Computed values

At the PBEsol ΔSCF on r²SCAN+rVV10 geometries level, a surface O atom (bonded to Si, and to Hf of the adsorbate; 0.3 Å below the adsorbate-free surface's top heavy atom) beside the adsorbed product of the step O-HfBr3* + H2O → O-HfBr2(OH)* + HBr (earlier: HfBr4 binds at O-H and loses Br as HBr) on (101)-oriented α-cristobalite SiO2 with a single-silanol surface concentration of 4.9 × 10¹⁴ cm⁻² (coverage = 0.61/nm2) (remark: its lab check passed, but had no case like this; the product may have lower forms) shows an O 1s core ionization energy (relative to the vacuum level of the surface with no adsorbate, calibrated using one experimental peak) of 537.03 eV and an E_B(O 1s) − E_B(substrate O 1s) of -0.91 eV.